crystal; system; functional; remark; shortest bond length W-W [Å]; longest bond length W-W [Å]; bond length W-C (to the adsorbate) [Å]; bond length W-O (to the adsorbate) [Å]
clean W(110) surface; "surface W atom (bonded to 10 W, and to C and O of the adsorbate; 0.2 Å above the adsorbate-free surface's top heavy atom; one of 2 alike) beside reacted acetic acid (split into C2H4O (on W) and O (on W)), surface coverage 0.88 nm⁻²"; r2SCAN+rVV10; other products may be lower; 2.71; 3.23; 2.10; 2.12